DFT results

rhombohedral Mg<sub>3</sub>Ag<sub>2</sub>Al<sub>7</sub> intermetallic in R-3m by TPSS -> density of states within about 0.4 eV of the Fermi level 0.343 states/eV per atom
tetragonal Cd<sub>2</sub>SnSiAs<sub>4</sub> in I-42m, neutral silicon-on-arsenic antisite (Si<sub>As</sub>), supercell of 32 atoms by DFT (r2SCAN) -> density of states within about 0.4 eV of the Fermi level 0.197 states/eV per atom
tetragonal La<sub>2</sub>Cu<sub>4</sub>Ga<sub>3</sub>Sn intermetallic in P-4m2, neutral copper-on-gallium antisite (Cu<sub>Ga</sub>) (5-fold site), supercell of 30 atoms by r²SCAN+SOC -> density of states within about 0.4 eV of the Fermi level 0.509 states/eV per atom
MnP-type WP in Pnma by r²SCAN+rVV10 -> density of states within about 0.4 eV of the Fermi level 0.417 states/eV per atom
cubic CaYPt<sub>2</sub> intermetallic in Fm-3m, iridium atom occupying a platinum lattice site (Ir<sub>Pt</sub>), on 1 of 16 sublattice sites by hybrid DFT (HSE06) -> density of states within about 0.4 eV of the Fermi level 0.358 states/eV per atom
trigonal YAgAl intermetallic in P3m1, copper atom occupying a silver lattice site (Cu<sub>Ag</sub>), on 1 of 18 sublattice sites by DFT (r2SCAN) -> density of states within about 0.4 eV of the Fermi level 0.511 states/eV per atom
tetragonal Au<sub>2</sub>AgIn<sub>2</sub>Sn intermetallic in P-4m2 by HISS (remark: doubtful) -> density of states within about 0.4 eV of the Fermi level 0.344 states/eV per atom
Cs2PdAuO4 in Amm2, neutral Pd interstitial, 32-atom cell by DFT (r2SCAN) -> density of states within about 0.4 eV of the Fermi level 0.434 states/eV per atom